Calculated properties

Q: What does r2SCAN+rVV10//rev-vdW-DF2 give for the reaction Ru(EtCp)2(g) + 5/2 CH3OH(g) → Ru(s) + 7 C2H4(g) + 5/2 CO(g) (remark: this method missed its lab check, putting depositions too far uphill)?
A: The reaction energy (electronic) is 6.94 eV, the reaction free energy at 200 °C with each gas at 1 bar is 1.57 eV, the reaction free energy at 300 °C with each gas at 1 bar is 0.58 eV and the reaction free energy at 400 °C with each gas at 1 bar is -0.40 eV.

Q: What does rev-vdW-DF2 give for the reaction Mo(PhMe)2(g) + 6 CH3CH(CH3)OH(g) → Mo(s) + 6 CH3C(CH3)O(g) + 14/3 CH3CHCH2(g) (remark: this method missed its lab check, putting depositions too far uphill)?
A: The reaction energy (electronic) is 2.50 eV, the reaction free energy at 200 °C with each gas at 1 bar is -1.97 eV, the reaction free energy at 300 °C with each gas at 1 bar is -2.80 eV and the reaction free energy at 400 °C with each gas at 1 bar is -3.62 eV.